Calculated properties

tetragonal ordered Ge0.25Si0.75 in P-4m2, O_Ge, ordered phase of the alloy
functional: r2SCAN with HSE06 band edges
remark: this method missed its lab check
(−1/0) charge transition level above the VBM: 0.81 eV
(−1/0) charge transition level below the CBM: 0.12 eV

4H-SiC, V_Si–B_Si pair, hh configuration (hexagonal Si site + hexagonal Si site), total magnetic moment 2 μB for q = -1 and 3 μB for q = -2, metastable configuration for q = -1
functional: HISS
remark: may be a broken-symmetry spin state; the spin is unsure; the pair isn't bound at some charges; this method missed its lab check
(−2/−1) charge transition level above the VBM: 2.20 eV
(−2/−1) charge transition level below the CBM: 1.48 eV

sinoite (Si2ON2), Ir_Si
functional: G₀W₀@r2SCAN + r2SCAN relaxation energies
remark: spin-orbit coupling matters here, and is left out; less sure for a partly filled d or f shell; a charge may not be stable; the carriers may be the host's own; the host's gap may be too narrow; not converged with the cell's size; not checked against measurements
(+1/+2) charge transition level above the VBM: 0.54 eV

Cl substitutional at the S site of freestanding single-layer 1T-SnS2
functional: HSE06 hybrid DFT
remark: depends on the cell's size; such values missed their lab check
(−1/0) charge transition level above the VBM: 2.58 eV
(−1/0) charge transition level below the CBM: -0.06 eV
CTL (0/-1) w.r.t. vacuum: -4.86 eV